First-principles data

[r²SCAN] H at the Σ11 (113)[1-10] symmetric tilt grain boundary in fcc Ir, interstitial, 8.16 solute atoms per nm²: nearest-neighbor H-Ir distance (shortest) = 1.74 angstrom, net atomic charge of the H solute from Bader analysis = -0.10 e, Δδ_n (normal expansion, relative to clean GB) = 0.17 angstrom